Ag2ZnPbTe4 (I-42m)
functional: PET-MAD-S 1.6 (machine-learned potential)
formation energy: -0.24 eV atom⁻¹